HISS predicts that a slab model of the (100) surface of Co3PtPd2 (about 11 Å thick (on the ordered crystal's own axes), with Ir for the outermost Pd) has a work function φ of 4.87 eV. PBEsol+DMFT gives Ba3FeSn2O9 in P-3m1 a maximum PM-phase persistent d-shell moment of 3.901 Bohr magnetons and a largest instantaneous d-electron local moment of 4.043 Bohr magnetons. DFT (LDA) gives a slab model of the (10-10) surface of NaSrBi (about 7 Å thick (on the ordered crystal's own axes), with Ca for the outermost Sr) an EA of 3.48 eV. DFT (LDA) gives Bi_Se (site 2 of 2) in Cd5Zn5S8Se2 in Cm (1 in 4) (remark: doubtful) a total magnetization of the cell of 0.333 Bohr magnetons and a maximum site-projected spin moment of 0.163 Bohr magnetons. DFT-PBEsol predicts that AgCl (100) in P42/mnm (10.6 Å film) has a nearest-neighbor distance averaged over all atoms of 2.500 Å, a height difference between the highest and lowest nuclei in the film of 7.447 Å and a min. internuclear distance of 2.481 Å. DFT-PBEsol predicts that Gd_La in Mg2LaPd2 in I4/mmm (1 in 5) has a D(E) averaged from about 0.4 eV below to about 0.4 eV above EF of 0.653 states/eV per atom, a spin polarization around the Fermi energy of -21.58 %, a total magnetization of the cell of 7.067 Bohr magnetons and a maximum site-projected spin moment of 6.962 Bohr magnetons. vdW-DF-C09 gives P_N in K3N in P63/mcm (1 in 6) a D(E) averaged from about 0.4 eV below to about 0.4 eV above EF of 0.779 states/eV per atom. MEAM (force field) predicts that Fe4Co (10-10) in P-3m1 (6.3 Å film) has a surface energy σ of 2.15 J m-2. r2SCAN+rVV10 predicts that V_S^{0} (next to 1 Nb and 2 Sn) in NbMoSn2S8 in Pmm2 (24-atom cell, from the pure elements) has a formation energy E_f of 0.28 eV. DFT-PBEsol gives Ca_i^{0} in Ca2CoPt3Si4 in P-4m2 (30-atom cell) (remark: doubtful) a total magnetization of the cell of 0.390 Bohr magnetons. DFT-r2SCAN predicts that In_Si (next to 1 Si, 5 Ti and 3 Zr) in Zr2Ti3Si4 in P21/c (1 in 16) has a lattice parameter a of 6.847 Å, a lattice constant b of 6.874 Å, a unit-cell parameter c of 6.680 Å, an average of the 9 shortest interatomic distances from the doping site of 2.765 Å and a relative change in mean atomic volume of 1.757 %. r2SCAN+SOC predicts that Nb5Ru3 (110) in P4/mmm (6.7 Å film) has a work function φ of 4.33 eV. DFT-HSE06 predicts that Ta3WN4 in C2 has a calculated energy gap of 0.00 eV. DFT-r2SCAN predicts that Li_i^{0} in Al4As3Sb in P3m1 (64-atom cell, from the pure elements) has a formation energy E_f of 0.63 eV. DFT-r2SCAN predicts that LaPd2Zn2 in Fmmm has a D(E) averaged from about 0.4 eV below to about 0.4 eV above EF of 0.467 states/eV per atom. HSE12 predicts that MgGeN2 (010) in P21/c (9.8 Å film) has an E_vac − E_VBM of 6.42 eV.